First-principles data

| compound | space group | system | functional | remark | result |
|---|---|---|---|---|---|
| MnScTiO<sub>5</sub> | P4mm | - | r2SCAN+U | the magnetic order is undecided | largest atomic moment 3.98 μB; magnetisation 0.44 T; size of the spin polarisation at Fermi level 100 %; lead of parallel spins over the best other order 0.0 meV per magnetic atom |
| CaMg2As2 | P-3m1 | - | HSE06 | - | computed band gap 1.90 eV |
| NbSi<sub>2</sub>N<sub>4</sub> | P6<sub>3</sub>/mmc | - | r2SCAN | - | shear modulus 79 GPa; Young's modulus 189 GPa |
| TaNb<sub>3</sub>Mn<sub>8</sub>AlSn<sub>3</sub> | Pm-3m | (100) slab | r2SCAN | - | surface energy 1.56 J/m² |